Calculated properties

Br₁₈CsErNb₆ (No. 163)
functional: r²SCAN+rVV10
remark: 4f levels left out
energy above hull (E_hull): 0.0 meV/atom
calculated density: 5.18 g/cc

As₃GeRh₆Sr (No. 187)
functional: DFT-r2SCAN
unscreened Drude plasma energy: 3.13 eV
lowest principal unscreened plasma frequency: 3.07 eV
ħω of the lowest plasmon: 18.47 eV
solar energy absorption of an opaque layer: 46 %
visible light transmittance of a 10 nm film: 21 %
width of the photon-energy range with hyperbolic dispersion: 0.00 eV

Ru4PdAl5 (P4/mmm)
functional: DFT-r2SCAN
zz component of the Pd electric-field-gradient tensor in its principal axis system: -5.82 ×10²¹ V/m²
asymmetry parameter η of the Pd EFG tensor: 0.00
modulus of the palladium nuclear quadrupole coupling e²Qq/h: 92.9 MHz
position of the highest-frequency peak in the palladium NQR spectrum: 27.9 MHz

Ba2Au3Ga4Al (P-4m2)
functional: DFT-r2SCAN
optical reflectivity R at 450 nm: 48 %
optical reflectivity R at 550 nm: 61 %
optical reflectivity R at 633 nm: 62 %
optical reflectivity R at 650 nm: 61 %

GaPt₂ (No. 62)
functional: DFT-r2SCAN
mean Bader charge on platinum atoms: -0.48 e
mean Bader charge on gallium atoms: 0.95 e

AlCl₅ (No. 8)
functional: r²SCAN+rVV10
energy above hull (E_hull): 117 meV/atom
cohesive energy (E_coh): 2.91 eV per atom
calculated density: 2.08 g/cc

C4H14Br2N2NiO6 (P21/c)
functional: r²SCAN+U+rVV10
C46: 0.0 GPa

AuInSr₂ (No. 123)
functional: DFT-r2SCAN
optical reflectivity R at 450 nm: 48 %
optical reflectivity R at 550 nm: 49 %
optical reflectivity R at 633 nm: 58 %
optical reflectivity R at 650 nm: 61 %

Ba5P9 (Fdd2)
functional: r²SCAN+rVV10
C44: 20.6 GPa
C55: 16.1 GPa
C66: 19.4 GPa

ordered Hf₀.₅Ti₀.₅S₂ (No. 10)
functional: r²SCAN+rVV10
zz component of the Hf electric-field-gradient tensor in its principal axis system: -4.05 ×10²¹ V/m²
asymmetry parameter η of the Hf EFG tensor: 0.09
modulus of the hafnium nuclear quadrupole coupling e²Qq/h: 330 MHz
position of the highest-frequency peak in the hafnium NQR spectrum: 70.7 MHz
zz component of the Ti electric-field-gradient tensor in its principal axis system: -1.28 ×10²¹ V/m²
asymmetry parameter η of the Ti EFG tensor: 0.07

ordered Na₀.₅Li₀.₅PbBr₃ (No. 146)
functional: r²SCAN+rVV10
m_n* parallel to the (001) plane: 1.4 m0
c-axis electron effective mass: 1.6 m0

CeK₃O₉Pu₂ (No. 8)
functional: DFT-r2SCAN
effective DOS N_v (T = 300 K): 6.1e+20 cm^-3
separation of the two highest valence bands in the VBM spin channel: 0.22 eV
absolute energy difference between the majority- and minority-spin VBMs: 1.12 eV

Sc4AsTe2S (P2/m)
functional: DFT-r2SCAN
atomic volume: 22 Å³ per atom

Ni9RuAl2 (P4/mmm)
functional: DFT-r2SCAN
optical dielectric constant (real part, 633 nm): -14
Im(ε) at 633 nm: 29

CuGaMnSe₃ (No. 8)
functional: DFT-r2SCAN
K/μ: 2.70
longitudinal wave velocity: 4.26 km/s
v_t: 2.12 km/s
v_m: 2.38 km/s
θ_D: 250 K
κ_ph,min: 0.59 W/(m K)

Mg₂O₁₈Ru₇ (No. 2)
functional: DFT-r2SCAN
largest spin magnetic moment in an atom-centered sphere: 1.16 μB